- wurtzite AlP, -2.25% biaxial strain in (0001), no Poisson relaxation: GGA-PBEsol static dielectric constant κ 10.4 [measured: unstrained AlP (zincblende, F-43m): static permittivity = 9.8 (298 K)]
- Sr2NiPtO6 (space group P-3m1), at the lattice parameters of Ba2NiPtO6: r²SCAN computed bandgap 1.13 eV
- Mo4InAlC2 (space group P-6m2): SOGGA density of states N(E) averaged over approximately E_F ± 0.2 eV 0.547 states/eV per atom
- Hf4Pt2In5 (space group P2/m): r²SCAN min. In–1NN distance 2.847 Å, distance from In to its farthest first-shell neighbor 3.335 Å
- MnCo3Ga2 (space group P-3m1): LDA density of states N(E) averaged over approximately E_F ± 0.4 eV 0.718 states/eV per atom, spin polarization near the Fermi level 36.07 %, highest spin moment of any atom 2.715 μB
- MgWMn2B4 (space group Pmmm): GGA-PBEsol θ_D from elastic constants 654.4 K
- MnCo2Ni4Pt (space group Fmm2): r²SCAN cell volume per atom 11.7 Å3/atom
- CoAuCuBi3 (space group P-3m1), at p = 3 GPa: LDA density of states N(E) averaged over approximately E_F ± 0.4 eV 0.679 states/eV per atom
- BSF (space group Amm2): HSE06+D3 (remark: doubtful: two programs disagree under rev-vdW-DF2) b-axis lattice constant 6.671 Å, cell length c 5.568 Å
- Mn3CuPtNi7 (space group Pmmm): AM05 density of states N(E) averaged over approximately E_F ± 0.4 eV 1.073 states/eV per atom, spin polarization near the Fermi level 17.48 %, highest spin moment of any atom 3.229 μB
- Mg3HgZnS5 (space group R3m), +1.5% equibiaxial strain in (11-20): GGA-PBEsol E_strain 2.944 meV atom⁻¹, average in-plane stress (tensile positive) 1.461 GPa
- BaSrHfS4 (space group Cmmm), -0.5% equibiaxial strain in (001): PET-MAD-S 1.6 (machine-learned potential) cell volume per atom 26.6 Å3/atom
- C24H16F4I2N2 (space group P-1): RS-DDH computed bandgap 5.29 eV
- Sb2AsBi (space group I-42d): WC computed bandgap 0.00 eV
- Sc4SiSe3 (space group Cmmm): PET-OMat-S (machine-learned potential) cell volume per atom 20.7 Å3/atom
- VPt2S2Se4 (space group P3m1), spins ferromagnetic: r2SCAN+D3(BJ) formation energy from the elements -0.57 eV atom⁻¹
- SeO2Cl2 (space group Fdd2): GLLB-SC (remark: doubtful) hole eff. mass (directional harmonic avg.) 4.059 m0
- Rb2K2CdBi2 (space group R-3m): GGA-PBEsol formation energy from the elements -0.34 eV atom⁻¹
- α-O (space group C2/m), at 4.5 GPa: HISS (remark: doubtful) hole eff. mass (directional harmonic avg.) 3.116 m0
- NbAl6 (space group C2/m), uniaxial strain ∥ [001]: -0.8%: PBEsol+DMFT computed bandgap 0.00 eV
- Sn4SiGe3 (space group Pmm2): r²SCAN formation energy from the elements 0.11 eV atom⁻¹
- In2B3N5 (space group I-4m2): HSE computed bandgap 1.70 eV
- Sn2Pt3S5Se5 (space group P3m1): r2SCAN+D3(BJ) ρ_calc 6.989 g/cm³, mean nearest-neighbour distance 2.517 Å, unit-cell parameter a 3.675 Å, cell length c 27.98 Å, average Sn-site bond length (6 nearest neighbors) 2.599 Å
- TaP (space group I41md), under uniaxial strain of +2% in the [001] direction, other dimensions fixed: HSE E_strain 6.411 meV atom⁻¹, tension-positive uniaxial stress 6.472 GPa